{"compound": "TiZrHfN3", "space_group": "C2", "system": "F replacing N (site 2 of 3), substituted fraction x = 1/15", "method": "r2SCAN", "mean density of states in a window of roughly ±0.4 eV centred on EF [states/eV per atom]": 0.392}